Calculated properties

Within r²SCAN+rVV10 shifted to the HSE06 gap, C<sub>16</sub>H<sub>16</sub>ClN<sub>3</sub>O<sub>4</sub> (P-1, no. 2) is found to have a refractive index n (λ → ∞) of 1.71, a high-frequency dielectric constant ε<sub>∞</sub> of 2.93, a n at 589 nm of 1.74, an optical birefringence (λ → ∞) of 0.163, a birefringence value (Δn) at λ = 589 nm of 0.177 and a reciprocal dispersive power of 30.